| Formula | Case | Functional | Remark | Al 2p binding energy shift with respect to the pristine bulk [eV] | Al 2p initial-state CLS vs. defect-free bulk [eV] | Final-state relaxation contribution to the Al 2p BE shift from the perfect-lattice value [eV] |
|---|---|---|---|---|---|---|
| sapphire (Al$_{2}$O$_{3}$) | V$_{\mathrm{Al}}$-V$_{\mathrm{O}}$ complex, charge -1, atom: Al with 5 O at 1.74 to 2.04 Å, 2.1 Å from the defect | r2SCAN ΔSCF | such values missed their lab check, which had only other elements | -0.17 | -0.23 | 0.06 |